Simulation summary

- adsorbate-free Ir(111), N atom (in C6H18N3Sn; bonded to 2 C and Sn) of reacted Sn(NMe2)4 (split into C6H18N3Sn (on Ir) and C2H6N (on Ir)), at a coverage of 0.98/nm²: PBEsol ΔSCF on r2SCAN+rVV10 geometries (remark: not checked against measurements; other products may be lower; the hole is probably overscreened in this small cell; a charge-transfer final state, so the main line may lie higher) N 1s core-electron binding energy shift (ΔCEBE) relative to N attached to 2 C and one Sn in gaseous TDMASn, corrected by adding the work function of the surface without adsorbates 0.28 eV
- clean molybdenum (110) surface, reaction Mo(MeCp)(CO)2(NO) → Mo(MeCp)(CO)2* + NO* (Mo(MeCp)(CO)2(NO) = dicarbonyl(methylcyclopentadienyl)(nitrosyl)molybdenum), supercell area 1.12 nm², p_gas = 10 Pa: transition-state theory on r2SCAN+rVV10 (remark: this method missed its lab check on sticking probabilities; the adsorbed molecule has a nearly broken bond; with estimated vibrations) log10 of the pre-exponential factor for the reaction from the adsorbed state in s⁻¹ at 250 °C 13.2, decadic logarithm of the rate coefficient in s⁻¹ for reaction out of the adsorbed state at 250 °C -4.0